Simulation summary

When HfSnO4 (Cmmm) (at 300 K) is calculated with r²SCAN, the heat-carrier mean free path (median) is 76 nm, the median group velocity v_g of the heat carriers is 3.5 km/s and the median heat-carrier lifetime is 20 ps.